DFT results

L12 Pt3In [Pm-3m], Ge substituting for In, 1 in 8 by r2SCAN meta-GGA => electronic density of states near the Fermi level (within about 0.4 eV) 0.638 states/eV per atom
As2W [C2/m, #12], neutral As_W center, cell size N_atoms = 36 by GGA-PBEsol => electronic density of states near the Fermi level (within about 0.4 eV) 0.384 states/eV per atom